Simulation summary

PBEsol run on InAuPdSn (P3m1) finished: resistivity times mean free path, ρλ (in the basal plane) = 8.238 10⁻¹⁶ Ω m², resistivity times mean free path, ρλ (along c) = 13.36 10⁻¹⁶ Ω m²
r2SCAN run on γ′-TaCo₃, ε = +2% along [001], all other strain components zero finished: resistivity times mean free path, ρλ (in the basal plane) = 11.11 10⁻¹⁶ Ω m², resistivity times mean free path, ρλ (along c) = 10.82 10⁻¹⁶ Ω m², energy relative to the unstrained cell = 6.015 meV/atom, uniaxial stress, positive in tension = 8.115 GPa
PBEsol run on Rb (Im-3m), +1.6% biaxial strain in the (111) plane finished: resistivity times mean free path, ρλ (in the basal plane) = 25.19 10⁻¹⁶ Ω m², resistivity times mean free path, ρλ (along c) = 25.34 10⁻¹⁶ Ω m², energy relative to the unstrained cell = 0.739 meV/atom, mean in-plane stress, positive in tension = 0.089 GPa
PBEsol run on AgAl (I4₁/amd) finished: resistivity times mean free path, ρλ (in the basal plane) = 8.094 10⁻¹⁶ Ω m², resistivity times mean free path, ρλ (along c) = 9.414 10⁻¹⁶ Ω m²
PBEsol run on fcc Au, -1% isotropic strain within the (001) plane finished: resistivity times mean free path, ρλ (in the basal plane) = 8.430 10⁻¹⁶ Ω m², resistivity times mean free path, ρλ (along c) = 8.246 10⁻¹⁶ Ω m², mean in-plane stress, positive in tension = -0.617 GPa
r2SCAN run on RhAgCu₂ (P4/mmm), at the lattice parameters of NiAgCu₂ finished: resistivity times mean free path, ρλ (in the basal plane) = 7.419 10⁻¹⁶ Ω m², resistivity times mean free path, ρλ (along c) = 9.102 10⁻¹⁶ Ω m²
r2SCAN run on rock-salt TiN (Fm-3m), +1% [111] uniaxial strain finished: resistivity times mean free path, ρλ (in the basal plane) = 5.950 10⁻¹⁶ Ω m², resistivity times mean free path, ρλ (along c) = 6.171 10⁻¹⁶ Ω m², energy relative to the unstrained cell = 1.282 meV/atom, uniaxial stress, positive in tension = 4.468 GPa
PBEsol run on Nb₂MoCN₂ (P3m1) finished: resistivity times mean free path, ρλ (in the basal plane) = 22.52 10⁻¹⁶ Ω m², resistivity times mean free path, ρλ (along c) = 57.29 10⁻¹⁶ Ω m², Poisson's ratio (Hill average) = 0.234, longitudinal speed of sound in a polycrystal = 8.700 km/s, transverse speed of sound in a polycrystal = 5.129 km/s, elastic Debye temperature = 772.3 K
PBE run on hcp Li (P6₃/mmc), -3% [0001] uniaxial strain finished: resistivity times mean free path, ρλ (in the basal plane) = 9.822 10⁻¹⁶ Ω m², resistivity times mean free path, ρλ (along c) = 9.181 10⁻¹⁶ Ω m²
r2SCAN run on RuNbN2 (P-6m2) finished: resistivity times mean free path, ρλ (in the basal plane) = 9.007 10⁻¹⁶ Ω m², resistivity times mean free path, ρλ (along c) = 6.102 10⁻¹⁶ Ω m²
r2SCAN run on Ti₂CN (R-3m) finished: resistivity times mean free path, ρλ (in the basal plane) = 8.481 10⁻¹⁶ Ω m², resistivity times mean free path, ρλ (along c) = 9.184 10⁻¹⁶ Ω m²
r2SCAN run on WNb2CN2 (P-6m2) finished: resistivity times mean free path, ρλ (in the basal plane) = 23.20 10⁻¹⁶ Ω m², resistivity times mean free path, ρλ (along c) = 267.4 10⁻¹⁶ Ω m², Poisson's ratio (Hill average) = 0.247, longitudinal speed of sound in a polycrystal = 7.506 km/s, transverse speed of sound in a polycrystal = 4.350 km/s, elastic Debye temperature = 649.7 K
PBE run on B2 ScAg (Pm-3m), +1% [001] uniaxial strain finished: resistivity times mean free path, ρλ (in the basal plane) = 10.85 10⁻¹⁶ Ω m², resistivity times mean free path, ρλ (along c) = 10.37 10⁻¹⁶ Ω m², energy relative to the unstrained cell = 0.068 meV/atom, uniaxial stress, positive in tension = 0.251 GPa
PBEsol run on alpha-NiS (P63/mmc), at 15 GPa finished: resistivity times mean free path, ρλ (in the basal plane) = 13.48 10⁻¹⁶ Ω m², resistivity times mean free path, ρλ (along c) = 6.849 10⁻¹⁶ Ω m²
r2SCAN run on ZrTaCN (P4/mmm) finished: resistivity times mean free path, ρλ (in the basal plane) = 7.796 10⁻¹⁶ Ω m², resistivity times mean free path, ρλ (along c) = 6.918 10⁻¹⁶ Ω m²
PBEsol run on LaH (P6₃/mmc) finished: resistivity times mean free path, ρλ (in the basal plane) = 13.51 10⁻¹⁶ Ω m², resistivity times mean free path, ρλ (along c) = 14.26 10⁻¹⁶ Ω m²
LDA run on B2 ScRu, +1% isotropic strain within the (001) plane finished: resistivity times mean free path, ρλ (in the basal plane) = 6.261 10⁻¹⁶ Ω m², resistivity times mean free path, ρλ (along c) = 6.107 10⁻¹⁶ Ω m², energy relative to the unstrained cell = 2.618 meV/atom, mean in-plane stress, positive in tension = 2.826 GPa
PBE run on fcc Pd, +2.25% isotropic strain within the (001) plane finished: resistivity times mean free path, ρλ (in the basal plane) = 4.128 10⁻¹⁶ Ω m², resistivity times mean free path, ρλ (along c) = 4.162 10⁻¹⁶ Ω m²
BLYP run on AlB2-type YB₂, pressurized to 12 GPa finished: resistivity times mean free path, ρλ (in the basal plane) = 10.55 10⁻¹⁶ Ω m², resistivity times mean free path, ρλ (along c) = 14.59 10⁻¹⁶ Ω m²
vdW-DF run on face-centered cubic Al, -1% [001] uniaxial strain finished: resistivity times mean free path, ρλ (in the basal plane) = 5.055 10⁻¹⁶ Ω m², resistivity times mean free path, ρλ (along c) = 5.163 10⁻¹⁶ Ω m², energy relative to the unstrained cell = 0.745 meV/atom, uniaxial stress, positive in tension = -1.118 GPa
optB86b-vdW run on hcp Os, +1.6% isotropic strain within the (0001) plane finished: resistivity times mean free path, ρλ (in the basal plane) = 6.656 10⁻¹⁶ Ω m², resistivity times mean free path, ρλ (along c) = 4.400 10⁻¹⁶ Ω m², energy relative to the unstrained cell = 18.98 meV/atom, mean in-plane stress, positive in tension = 12.60 GPa
r2SCAN run on Ta₃WC₂ (P3m1) finished: resistivity times mean free path, ρλ (in the basal plane) = 16.31 10⁻¹⁶ Ω m², resistivity times mean free path, ρλ (along c) = 14.27 10⁻¹⁶ Ω m², Poisson's ratio (Hill average) = 0.273, longitudinal speed of sound in a polycrystal = 5.630 km/s, transverse speed of sound in a polycrystal = 3.146 km/s, elastic Debye temperature = 438.6 K
LDA run on γ-TiAl (P4/mmm), +3% isotropic strain within the (001) plane finished: resistivity times mean free path, ρλ (in the basal plane) = 7.908 10⁻¹⁶ Ω m², resistivity times mean free path, ρλ (along c) = 11.18 10⁻¹⁶ Ω m², mean in-plane stress, positive in tension = 4.214 GPa
PBEsol run on D022 TiAl₃ (I4/mmm), pressurized to 3 GPa finished: resistivity times mean free path, ρλ (in the basal plane) = 13.90 10⁻¹⁶ Ω m², resistivity times mean free path, ρλ (along c) = 14.84 10⁻¹⁶ Ω m²